First-principles data

When F on O's site next to Ti on Hf's site in monoclinic HfO2 (P21/c) (charge 0, spin 1/2, on the O site with 3 Hf at a mean 2.08 Å, about C1 symmetry, nucleus: Hf with 7 O at 2.05 to 2.26 Å, 3.57 Å from the atom with the most spin) is calculated with DD-PBE0 on HSE06 geometries (remark: hardly checked against measurements for such a metal; the isotropic part lacks core polarization), the ¹⁷⁷Hf isotropic hyperfine parameter a_iso is 3.68 MHz and the ¹⁷⁷Hf anisotropic hyperfine parameter b (A∥ = a + 2b) is 0.19 MHz.
When Hf-site Ag (AgHf) in Hf1 O4 Zr1 (Pc) (polar orthorhombic phase, Hf and Zr in alternate (001) planes, charge 0, spin 1/2, about C1 symmetry, nucleus: Hf with 8 O at 2.04 to 2.69 Å, 2.69 Å from the atom with the most spin) is calculated with PBEsol on HSE06 geometries (remark: hardly checked against measurements for such a metal; the isotropic part lacks core polarization), the ¹⁷⁷Hf isotropic hyperfine parameter a_iso is -5.92 MHz and the ¹⁷⁷Hf anisotropic hyperfine parameter b (A∥ = a + 2b) is -0.20 MHz.
We ran r2SCAN on HSE06 geometries on the vacancy-Hf pair (VAl–HfAl) in alpha-Al₂O₃ (R3̄c) (charge -3, spin 1/2, about C1 symmetry, nucleus: Hf with 6 O at 1.91 to 2.26 Å, part of the defect and with the most spin) (remark: hardly checked against measurements for such a metal; the orbital term is left out, and may be large; the isotropic part lacks core polarization) and found that its ¹⁷⁷Hf isotropic hyperfine parameter a_iso is -114 MHz and its ¹⁷⁷Hf anisotropic hyperfine parameter b (A∥ = a + 2b) is -17.2 MHz.